optB86b-vdW run on HgAu₂Se₂ (C2/m) finished: calculated energy gap = 1.16 eV
G₀W₀@r²SCAN run on Sc₄N₂S₃ (C2/m) finished: calculated E_g^dir (G0W0+SOC) = 2.77 eV, calculated G0W0+SOC direct–fundamental gap difference = 0.02 eV